Bi3Sb (space group R3m), +1% biaxial strain in the (0001) plane by PBEsol → V/N 33.6 Å3/atom
Y2RhZn (space group P4/mmm), -1.5% biaxial strain in the (001) plane by PBE → relative change in the (001) interplanar spacing 1.834 %